DFT results

## C15 PrOs2
r²SCAN+rVV10 results
mass per unit volume: 15.33 g/cm3
E_hull (compound itself excluded from the hull): 33 meV/atom
density of states at the Fermi level: 1.12 per eV per atom

## Tl2Mg13Cd4Te18 (Pmm2)
r2SCAN meta-GGA results
mass per unit volume: 4.53 g/cm3
cohesion energy: 2.79 eV atom⁻¹

## NaGa6Al2TaN10 (R3m)
r2SCAN meta-GGA results
mass per unit volume: 5.98 g/cm3
E_hull (compound itself excluded from the hull): 32 meV/atom
cohesion energy: 4.97 eV atom⁻¹

## Hf7Nb2N9 (I4mm)
r2SCAN meta-GGA results
mass per unit volume: 12.60 g/cm3
E_hull (compound itself excluded from the hull): 57 meV/atom
cohesion energy: 7.36 eV atom⁻¹
density of states at the Fermi level: 0.34 per eV per atom

## Li4CdIn2GeTe2S6 (P2)
r2SCAN meta-GGA results
mass per unit volume: 3.82 g/cm3
E_hull (compound itself excluded from the hull): 47 meV/atom
cohesion energy: 3.34 eV atom⁻¹

## Sc5O2N3 (R-3m)
r2SCAN meta-GGA results
mass per unit volume: 4.42 g/cm3
cohesion energy: 6.69 eV atom⁻¹
density of states at the Fermi level: 0.215 per eV per atom

## δ-Gd2Si2O7 (Pnma)
r2SCAN meta-GGA results
mass per unit volume: 5.51 g/cm3
E_hull (compound itself excluded from the hull): -22 meV/atom
cohesion energy: 6.83 eV atom⁻¹
observed: Gd2Si2O7 (phase not stated): density 5.34 g/cm³

## Ni4Al2Ti9O25 (P21/m)
r2SCAN meta-GGA results
mass per unit volume: 4.22 g/cm3
E_hull (compound itself excluded from the hull): 30 meV/atom
cohesion energy: 6.34 eV atom⁻¹

## LuBi2Cu3O3Se3 (Pmmn)
r2SCAN meta-GGA results
mass per unit volume: 8.82 g/cm3
E_hull (compound itself excluded from the hull): 59 meV/atom
cohesion energy: 4.24 eV atom⁻¹

## Mg3MoO6 (R-3)
r2SCAN meta-GGA results
mass per unit volume: 4.07 g/cm3
E_hull (compound itself excluded from the hull): 61 meV/atom
cohesion energy: 5.40 eV atom⁻¹

## Gd3NTe3 (Pnma)
r²SCAN+rVV10 results
mass per unit volume: 7.38 g/cm3
E_hull (compound itself excluded from the hull): 25 meV/atom
cohesion energy: 5.31 eV atom⁻¹

## Rb2ScAl9C2Se12 (P-4m2)
r2SCAN meta-GGA results
mass per unit volume: 4.04 g/cm3
E_hull (compound itself excluded from the hull): 2 meV/atom
cohesion energy: 4.28 eV atom⁻¹

## Mg9W12(OH)2S24Br16 (P3)
r2SCAN meta-GGA results
mass per unit volume: 5.30 g/cm3
E_hull (compound itself excluded from the hull): 13 meV/atom
cohesion energy: 4.56 eV atom⁻¹

## Cs2PdSe2 (P21/m)
r²SCAN+rVV10 results
mass per unit volume: 4.92 g/cm3
E_hull (compound itself excluded from the hull): 83 meV/atom
cohesion energy: 3.26 eV atom⁻¹

## RbAlGeO4 (P31c)
r2SCAN meta-GGA results
mass per unit volume: 3.68 g/cm3
E_hull (compound itself excluded from the hull): -20 meV/atom
cohesion energy: 5.24 eV atom⁻¹

## SrBe3O4 (P-62c)
r2SCAN meta-GGA results
mass per unit volume: 3.65 g/cm3
E_hull (compound itself excluded from the hull): -10 meV/atom
cohesion energy: 6.06 eV atom⁻¹

## K2CuVTe4 (Fddd)
r²SCAN+rVV10 results
mass per unit volume: 4.47 g/cm3
E_hull (compound itself excluded from the hull): 29 meV/atom
cohesion energy: 3.29 eV atom⁻¹

## YBiMgSiO6 (Pc)
r2SCAN meta-GGA results
mass per unit volume: 6.93 g/cm3
E_hull (compound itself excluded from the hull): 113 meV/atom
cohesion energy: 5.74 eV atom⁻¹

## AgMnS2 (I-42d)
r2SCAN meta-GGA results
mass per unit volume: 4.36 g/cm3
E_hull (compound itself excluded from the hull): 64 meV/atom
cohesion energy: 3.56 eV atom⁻¹
density of states at the Fermi level: 0.41 per eV per atom

## LaNiIrAs2 (P4/nmm)
r2SCAN meta-GGA results
mass per unit volume: 10.20 g/cm3
E_hull (compound itself excluded from the hull): 10 meV/atom
cohesion energy: 5.19 eV atom⁻¹
density of states at the Fermi level: 0.28 per eV per atom

## ordered In0.9375Al0.0625N (I-43m)
r²SCAN+rVV10 results
mass per unit volume: 6.78 g/cm3
E_hull (compound itself excluded from the hull): 25 meV/atom
cohesion energy: 3.96 eV atom⁻¹

## LiNi2Sn2 (P-3m1)
r2SCAN meta-GGA results
mass per unit volume: 7.35 g/cm3
E_hull (compound itself excluded from the hull): 43 meV/atom
cohesion energy: 3.69 eV atom⁻¹
density of states at the Fermi level: 0.33 per eV per atom

## Hf3Zr3W4N6S8Cl4F2 (P3)
r2SCAN meta-GGA results
mass per unit volume: 6.17 g/cm3
cohesion energy: 6.00 eV atom⁻¹

## Sc2GaC (P63/mmc)
r2SCAN meta-GGA results
mass per unit volume: 4.13 g/cm3
E_hull (compound itself excluded from the hull): 70 meV/atom
cohesion energy: 5.25 eV atom⁻¹
density of states at the Fermi level: 0.56 per eV per atom

## cubic antiperovskite Ni3GaN
HSE06 hybrid DFT results
mass per unit volume: 8.26 g/cm3
E_hull (compound itself excluded from the hull): 45 meV/atom

## ZnIn2GeN4 (Pmn21)
r2SCAN meta-GGA results
mass per unit volume: 6.57 g/cm3
E_hull (compound itself excluded from the hull): 21 meV/atom
cohesion energy: 3.84 eV atom⁻¹

## CsPb26Se26Br (Fm-3m)
HSEsol results
mass per unit volume: 8.15 g/cm3
E_hull (compound itself excluded from the hull): 25 meV/atom

## NaSrPaZrO6 (Pc)
r2SCAN meta-GGA results
mass per unit volume: 6.12 g/cm3
E_hull (compound itself excluded from the hull): 54 meV/atom
cohesion energy: 6.62 eV atom⁻¹

## WIr4Tl (I4/mmm)
r2SCAN meta-GGA results
mass per unit volume: 18.27 g/cm3
cohesion energy: 6.49 eV atom⁻¹
density of states at the Fermi level: 0.497 per eV per atom

## InPO4 (Imma)
r²SCAN+rVV10 results
mass per unit volume: 4.18 g/cm3
E_hull (compound itself excluded from the hull): 61 meV/atom
cohesion energy: 5.15 eV atom⁻¹
observed: InPO4 (orthorhombic, Cmcm): density 4.9 g/cm³ (298 K)

## WSeS (P321)
optB86b-vdW results
mass per unit volume: 8.11 g/cm3
E_hull (compound itself excluded from the hull): 23 meV/atom

## 6H-BN
r²SCAN+rVV10 results
mass per unit volume: 3.51 g/cm3
E_hull (compound itself excluded from the hull): 28 meV/atom
cohesion energy: 6.93 eV atom⁻¹
observed: BN (cubic, F-43m): density 3.48 g/cm³ (theoretical full density); BN (phase not stated): cohesive energy 308.48 kcal/mol (single crystal, atomization enthalpy at 298.15 K)